formula  symmetry  method  S$_{undoped}$(300 K) [μV K⁻¹]  S$_{undoped}$(600 K) [μV K⁻¹]  S$_{undoped}$(900 K) [μV K⁻¹]
Na2AuSb  Cmcm  HSE06 + spin-orbit coupling  -172  -118  -100